Formula & Space group & Functional & Result \\
\hline
Mg2ZnP2 & P3m1 & LAK & E_f -0.61 eV per atom \\
rhodium oxyhydroxide & C2/m & r2SCAN meta-GGA & net magnetic moment μ 0.00 Bohr magnetons per atom \\
Cu2IBr & P-4m2 & AFQMC on cohesion (against r²SCAN+rVV10) & change in cohesive energy on going from DFT to auxiliary-field QMC -0.12 eV per atom \\
ScPdCuGa & F-43m & r2SCAN meta-GGA & ρ 7.73 g/cm^3; cohesive energy 4.33 eV per atom; electronic DOS g(E_F) 0.478 per eV per atom \\
MgCr2Se4 & Fd-3m & r2SCAN meta-GGA & largest site-resolved magnetic moment 2.95 μ_B; magnetization 0.45 T; energetic preference for ferromagnetism over the lowest-lying alternative ordering 14 meV per magnetic atom \\
CaCo3O5 & Cmcm & r2SCAN meta-GGA & largest site-resolved magnetic moment 2.37 μ_B; magnetization 0.00 T; energetic preference for ferromagnetism over the lowest-lying alternative ordering -25 meV per magnetic atom \\
CsCu2F5 & C2/c & r2SCAN meta-GGA & maximum altermagnetic spin splitting 0.23 eV; mean altermagnetic spin-splitting energy ⟨ΔE⟩ 0.049 eV; energy of the lowest non-altermagnetic order relative to the lowest altermagnetic order 5.8 meV per magnetic atom \\
cesium perbromate & I41/amd & DD-r²SCANH with spin-orbit coupling & theoretical energy band gap 8.54 eV \\